gas-phase reaction Cu(acac)(PMe3) → Cu(acac) + PMe3, acac: acetylacetonato; a collision-limit estimate on CCSD(T)//PBE0-D3(BJ) (remark: not checked against measurements); log10(k∞,max/s⁻¹) at 200 °C: -1.6; log10(k∞,max/s⁻¹) at 300 °C: 1.8; log10(k∞,max/s⁻¹) at 400 °C: 4.1
gas-phase reaction ReCl → Re + Cl; a collision-limit estimate on r²SCAN-D4//PBE0-D3(BJ) (remark: not checked against measurements; a ground state's spin is unsure); log10(k∞,max/s⁻¹) at 200 °C: -21.7; log10(k∞,max/s⁻¹) at 300 °C: -15.4; log10(k∞,max/s⁻¹) at 400 °C: -10.9